First-principles data

When pyrite-type PdSe2 is calculated with MACE-MPA-0 (machine-learned potential), the isotropic aggregate VP is 3.752 km/s, the shear sound speed (polycrystalline) is 1.856 km/s and the Debye temperature (elastic) is 226.9 K.

When Ca2LaYAg2Te6 [C2/m] is calculated with GGA-PBEsol, the isotropic aggregate VP is 3.291 km/s, the shear sound speed (polycrystalline) is 1.776 km/s and the Debye temperature (elastic) is 191.4 K.

We ran MACE-MPA-0 (machine-learned potential) on Sr3AlO [Pm-3m] and found that its isotropic aggregate VP is 4.607 km/s, its shear sound speed (polycrystalline) is 2.817 km/s and its Debye temperature (elastic) is 306.1 K.

When Nb16CuPt [Cmmm] is calculated with GGA-PBEsol, the isotropic aggregate VP is 5.322 km/s, the shear sound speed (polycrystalline) is 2.470 km/s and the Debye temperature (elastic) is 321.8 K.

We ran GGA-PBEsol on InAlBP3 [Imm2] and found that its isotropic aggregate VP is 6.612 km/s, its shear sound speed (polycrystalline) is 3.651 km/s and its Debye temperature (elastic) is 457.1 K.

We ran HSE on Co2WSiGe [Cmcm] and found that its isotropic aggregate VP is 5.620 km/s, its shear sound speed (polycrystalline) is 2.636 km/s and its Debye temperature (elastic) is 380.5 K.

We ran MEAM (force field) on Mn3Co [Fm-3m] and found that its isotropic aggregate VP is 5.103 km/s, its shear sound speed (polycrystalline) is 2.148 km/s and its Debye temperature (elastic) is 317.2 K.

We ran PET-MAD-S 1.6 (machine-learned potential) on fluorite-type PtSn2 and found that its isotropic aggregate VP is 3.197 km/s, its shear sound speed (polycrystalline) is 1.464 km/s and its Debye temperature (elastic) is 173.6 K.

When Cu21SiGe2 [Immm] is calculated with GGA-PBEsol, the isotropic aggregate VP is 5.115 km/s, the shear sound speed (polycrystalline) is 2.445 km/s and the Debye temperature (elastic) is 361.3 K.

We ran GGA-PBEsol on BeZnCuGaSe4 [I-4] and found that its isotropic aggregate VP is 4.720 km/s, its shear sound speed (polycrystalline) is 2.543 km/s and its Debye temperature (elastic) is 308.5 K.

When MgNbCo2 [P4/mmm] is calculated with GGA-PBEsol, the isotropic aggregate VP is 5.403 km/s, the shear sound speed (polycrystalline) is 2.911 km/s and the Debye temperature (elastic) is 402.3 K.

When LiAl2Pt3Pd6 [C2/m] is calculated with GGA-PBEsol, the isotropic aggregate VP is 4.774 km/s, the shear sound speed (polycrystalline) is 2.341 km/s and the Debye temperature (elastic) is 322.9 K.

When Mg2Hg4SeS5 [P1] is calculated with GGA-PBEsol, the isotropic aggregate VP is 3.600 km/s, the shear sound speed (polycrystalline) is 1.619 km/s and the Debye temperature (elastic) is 186.1 K.

When K2RbAg3O6 [P2/m] is calculated with GGA-PBEsol, the isotropic aggregate VP is 3.971 km/s, the shear sound speed (polycrystalline) is 2.084 km/s and the Debye temperature (elastic) is 274.8 K.

We ran SevenNet-0 (machine-learned potential) on CaY2O4 [Fd-3m] and found that its isotropic aggregate VP is 6.337 km/s, its shear sound speed (polycrystalline) is 3.217 km/s and its Debye temperature (elastic) is 424.3 K.

When Ta5MoPt10 [Immm] is calculated with GGA-PBEsol, the isotropic aggregate VP is 4.712 km/s, the shear sound speed (polycrystalline) is 2.449 km/s and the Debye temperature (elastic) is 326.9 K.

We ran GGA-PBEsol on ordered FeSi0.25Ge0.75 [Im-3m] and found that its isotropic aggregate VP is 6.076 km/s, its shear sound speed (polycrystalline) is 2.862 km/s and its Debye temperature (elastic) is 426.1 K.

When GaAl2AsSb2 [Cm] is calculated with N12, the isotropic aggregate VP is 4.780 km/s, the shear sound speed (polycrystalline) is 2.753 km/s and the Debye temperature (elastic) is 305.7 K.

When Ir4BiAs3S4 [R3] is calculated with GGA-PBEsol, the isotropic aggregate VP is 5.362 km/s, the shear sound speed (polycrystalline) is 3.089 km/s and the Debye temperature (elastic) is 398.1 K.

When MoFe3Co [P1] is calculated with r²SCAN (remark: doubtful), the isotropic aggregate VP is 6.116 km/s, the shear sound speed (polycrystalline) is 3.293 km/s and the Debye temperature (elastic) is 473.6 K.

When Ba3ScO [Pm-3m] is calculated with MACE-MPA-0 (machine-learned potential), the isotropic aggregate VP is 3.030 km/s, the shear sound speed (polycrystalline) is 1.714 km/s and the Debye temperature (elastic) is 172.9 K.

When HfVSn2O8 [Immm] is calculated with vdW-DF2, the isotropic aggregate VP is 6.734 km/s, the shear sound speed (polycrystalline) is 3.703 km/s and the Debye temperature (elastic) is 528.5 K.

When ordered CdSiAs0.5P1.5 [C2] is calculated with GGA-PBEsol, the isotropic aggregate VP is 5.472 km/s, the shear sound speed (polycrystalline) is 2.972 km/s and the Debye temperature (elastic) is 354.8 K.

When MgPo [F-43m] is calculated with r²SCAN, the isotropic aggregate VP is 3.007 km/s, the shear sound speed (polycrystalline) is 1.477 km/s and the Debye temperature (elastic) is 148.4 K.

When Co2FeAl [I4/mmm] is calculated with MACE-MPA-0 (machine-learned potential), the isotropic aggregate VP is 7.024 km/s, the shear sound speed (polycrystalline) is 3.745 km/s and the Debye temperature (elastic) is 548.7 K.

When rock-salt PbTe [Fm-3m] is calculated with r²SCAN, the isotropic aggregate VP is 3.104 km/s, the shear sound speed (polycrystalline) is 1.814 km/s and the Debye temperature (elastic) is 183.3 K. Experiment gives PbTe (Fm-3m) a longitudinal speed of sound of 2.91 km/s (300 K, ultrasonic pulse-echo), a transverse speed of sound of 1600 m/s (NaCl type) and a Debye temperature of 125 K (cubic, single crystal).

We ran GGA-PBEsol on ordered Zr2Al0.25In0.75 [Imm2] and found that its isotropic aggregate VP is 4.965 km/s, its shear sound speed (polycrystalline) is 2.672 km/s and its Debye temperature (elastic) is 320.9 K.

We ran GGA-PBEsol on RbK2Ag3C6 [C2/m] and found that its isotropic aggregate VP is 4.075 km/s, its shear sound speed (polycrystalline) is 2.213 km/s and its Debye temperature (elastic) is 254.4 K.

When Sn2SiN4 [Imma] is calculated with PET-OMAD-S+D3(BJ) (machine-learned potential), the isotropic aggregate VP is 7.660 km/s, the shear sound speed (polycrystalline) is 4.510 km/s and the Debye temperature (elastic) is 663.6 K.

When CoNiInSb [Pmma] is calculated with GGA-PBEsol, the isotropic aggregate VP is 4.667 km/s, the shear sound speed (polycrystalline) is 2.356 km/s and the Debye temperature (elastic) is 307.5 K.

We ran GGA-PBEsol on MnSnSb2O8 [Cmmm] (remark: not the ground state) and found that its isotropic aggregate VP is 6.442 km/s, its shear sound speed (polycrystalline) is 3.303 km/s and its Debye temperature (elastic) is 482.2 K.

We ran GGA-PBEsol on Zn3CdHg2S6 [P1] and found that its isotropic aggregate VP is 4.200 km/s, its shear sound speed (polycrystalline) is 2.046 km/s and its Debye temperature (elastic) is 244.5 K.